Within r²SCAN+rVV10, Cl4MgS5 (space group P1) is found to have a calculated band gap of 2.09 eV.
Within r²SCAN+rVV10, F8PdSn (space group P-1) is found to have a net spin moment of 0.00 μB/atom.